DFT results

compound, space group, case, functional, remark, surface energy [J/m2]
trigonal YSc2N3(10-10) slab, "P-3m1, No. 164", 5.6 Å film, AM05, doubtful: it includes the strain energy of another functional's geometry, 3.26
AlCu, P-6m2, "(11-20) surface, 5.6 Å film", DFT (LDA), -, 1.62
rhombohedral ordered GaP0.6As0.4(11-20) slab, "R3m, No. 160", 3.9 Å film, DFT (PBEsol), -, 0.62
L10 PdNi(110) slab, -, 5.6 Å film, RPBE, -, 1.47